Within vdW-DF-cx, SnWO5 [I4mm] is found to have an enthalpy of formation of -1.72 eV atom⁻¹. Within DFT-PBEsol, trigonal ordered Sn0.125Si0.375Ge0.5 [P3m1] is found to have an enthalpy of formation of 0.08 eV atom⁻¹. trigonal ZrPtSe4 [P-3m1] was studied in WC (remark: doubtful: it includes the strain energy of another functional's geometry), where its enthalpy of formation equals -0.87 eV atom⁻¹. monoclinic GaBSb2 [Cm] was studied in DFT-PBE, where its enthalpy of formation equals 0.50 eV atom⁻¹. Within DFT (LDA), In3V3N8 [Pm] (remark: doubtful: it includes the strain energy of another functional's geometry) is found to have an enthalpy of formation of -0.47 eV atom⁻¹. Within SevenNet-l3i5 (machine-learned potential), tetragonal Sn2ScTaO6 [P4/mmm] is found to have an enthalpy of formation of -2.24 eV atom⁻¹. Within DFT-PBEsol, spinel MgAl2S4 is found to have an enthalpy of formation of -1.23 eV atom⁻¹. Within DFT-PBEsol, rhombohedral ordered SnS0.5Se0.5 [R-3m] (R-3m order with 25% unlike pairs) is found to have an enthalpy of formation of -0.45 eV atom⁻¹. monoclinic KPS3 [C2/m] was studied in DFT-PBE, where its enthalpy of formation equals -0.68 eV atom⁻¹. Within MACE-MPA-0 (machine-learned potential), tetragonal PdMg2Zn [P4/mmm] is found to have an enthalpy of formation of -0.43 eV atom⁻¹. orthorhombic Co2NiRh2CuAl6 [Pmm2] was studied in MACE-MPA-0 (machine-learned potential), where its enthalpy of formation equals -0.70 eV atom⁻¹. Within PET-OMat-S (machine-learned potential), orthorhombic Cu3Cl2Br [Immm] is found to have an enthalpy of formation of -0.29 eV atom⁻¹. Within MS2, tetragonal LiScNb2O6 [P4/mmm] (remark: doubtful: it includes the strain energy of another functional's geometry) is found to have an enthalpy of formation of -2.38 eV atom⁻¹. PdNi3Si4 [Pm] was studied in PET-OMat-S (machine-learned potential), where its enthalpy of formation equals -0.47 eV atom⁻¹. cubic perovskite LiWO3 [Pm-3m] was studied in DFT-r2SCAN, where its enthalpy of formation equals -2.19 eV atom⁻¹. Within revPBE, orthorhombic BaSn [Cmcm] is found to have an enthalpy of formation of -0.78 eV atom⁻¹.